DD-PBE0 on r2SCAN geometries run on additional manganese atom in the amorphous InGaZnO4 matrix, net charge +3, mean of the cells (remark: not checked against measurements; a learned potential made the glass; a lower path may be missing) finished: energy barrier to migrate 10 Å from the most stable site = 3.07 eV
r2SCAN+rVV10 run on hydroxylated α-quartz SiO2(0001) surface with a geminal silanol density of 9.7 OH/nm², etch step (*O)SiF3 + HF(g) + iPrOH(g) → *OH + CH3(CH(CH3)(OH))(g) + SiF4(g) (HF breaking the last Si-O back bond, with iPrOH as the proton's relay; once the site has reacted with 1 HF), 1.44 nm^2 surface supercell finished: difference in zero-point energy between the transition state and the adsorbed state (TS minus adsorbed) = -0.06 eV, ZPE correction to the transition-state energy (vs. separated reactants) = 0.10 eV, ZPE correction to the coadsorption energy of the two reactant molecules before reaction = 0.16 eV, ZPE(separated products) − ZPE(separated reactants) = 0.08 eV
B3LYP-D4/C-PCM with no outer waters run on aqueous [Zr(H2PO4)2(H2O)6]²⁺, square antiprismatic, singlet, ligand bound by 2 phosphoryl O, protonated at phosphoryl O ×4; ligand, in any protonation state: phosphate finished: minimum bond length between Zr and the ligand's phosphoryl O = 2.054 Å, longest bond length from Zr to the ligand's phosphoryl O = 2.079 Å, r_min(Zr–O_water) = 2.253 Å, maximum Zr–O(water) bond length = 2.312 Å
r2SCAN ΔSCF on r2SCAN+rVV10 geometries run on amorphous HfO2 with a surface OH density of 6.7 nm⁻², Si atom (in a molecule with no bond to the surface; bonded to N and 3 C; one of 2 alike) of intact adsorbed SiMe3(NHSiMe3), surface coverage 0.84 nm⁻² (remark: its lab check passed, but had no case like this; one small patch, and a learned potential made the glass) finished: Si 2p3/2 binding energy (referenced to the vacuum level of the adsorbate-free surface, calibrated to one measured line) = 105.47 eV
r2SCAN on HSE06 geometries run on α-alumina (space group R-3c), complex of a La-on-Al substitution and an O interstitial, charge -1, spin 1/2, about C1 symmetry, nucleus: O with 3 Al at 1.80 to 1.99 Å and 1 O at 1.87 Å, part of the defect, 1.87 Å from the atom with the most spin (remark: this charge is never the stable one) finished: ¹⁷O nuclear quadrupole coupling e²Qq/h = -4.56 MHz, Voronoi spin population of the atom = 0.433 electrons
RPBE run on regular Si-N bond close to the interface between nitrided SiO2 and polar-face 4H-SiC, 0.3 Å into the amorphous SiO2 from interface 1, the Si face, (0001), of 4H-SiC against nitrided SiO2, total charge 0, reaction: among the atoms of Si-N + HCl, a step that breaks Si-C and Cl-H and forms Si-Cl, Si-C and N-H (remark: one path at one site in one model; a more direct path may be much lower; more than one step, with one saddle converged; the reactants have a lower arrangement; not checked against measurements) finished: forward energy barrier = 0.37 eV
HISS run on wurtzite GaN (space group P63mc), Be on Ga's site next to Mg on Ga's site, net spin 1 μB at charge -1 and 0 μB at charge -2 (remark: the pair isn't bound at some charges; from an extrapolated curve; such barriers missed their lab check, and real ones can be far lower) finished: Eb,p (classical, CC diagram, q = -2 before capture) = 0.16 eV
r2SCAN+rVV10 run on a bilayer of GaSe-type GaInSe2 (Se-Ga-In-Se from the bottom) on GaSe-type GaInSe2 (Se-In-Ga-Se from the bottom) sliding from AbbA BaaB to AbbA CbbC stacking, sites lettered from the bottom, anions in capitals (remark: not checked against measurements; rough, as the fitted sliding curve is poor; the shear stress is rough) finished: peak interlayer shear stress (out of AbbA CbbC stacking) = 318 MPa
harmonic transition-state theory on r2SCAN+rVV10//rev-vdW-DF2 run on H-transfer step from adsorbed SiHF2 to the Rh(100) surface, SiHF2* → SiF2* + H* (remark: the same calculation in rev-vdW-DF2 missed its lab check on barriers; no saddle was found on the path) finished: lg(k_fwd/s⁻¹) at 200 °C = 13.0, lg(k_fwd/s⁻¹) at 300 °C = 13.1, lg(k_fwd/s⁻¹) at 400 °C = 13.1, log10 kb (s⁻¹ per site, unit coverages) at 300 °C = 2.7
harmonic transition-state theory on optB88-vdW//rev-vdW-DF2 run on HfN(100) surface step HfNF3(a) → HfF3(a) + N(a) (Hf/N-terminated face) (remark: the same calculation in rev-vdW-DF2 missed its lab check on barriers; the saddle has no imaginary mode on a rigid slab) finished: lg(k_fwd/s⁻¹) at 200 °C = -19.5, lg(k_fwd/s⁻¹) at 300 °C = -13.8, lg(k_fwd/s⁻¹) at 400 °C = -9.7, log10 kb (s⁻¹ per site, unit coverages) at 300 °C = 7.9
HSE06 hybrid DFT run on gallium on the aluminum site near the interface of a-Al2O3 on a-In3GaZn2O8, at a depth of 0.6 Å in amorphous Al2O3 from interface 2, 5-fold coordinated by O (remark: one site in one model) finished: total spin magnetisation in charge state 0 = 0.00 μ_B, length of the shortest bond formed by the Ga atom, with O, charge state 0 = 1.883 Å, IAO atomic charge of Ga for the defect in charge state 0 = 1.11 e
r2SCAN meta-GGA run on Pca2₁ HfO2 with 12.5% Y on cation sites, compensated by vacancies on 3.12% of O sites, biaxially strained (-2%) (111) film, one Hf28Y4O62 special quasi-random supercell, monodomain state, direction 1 the long axis and direction 3 the polar axis, with P measured from fluorite (remark: not checked against measurements) finished: stiffness coefficient C44 = 82 GPa, stiffness coefficient C55 = 73 GPa, stiffness coefficient C66 = 108 GPa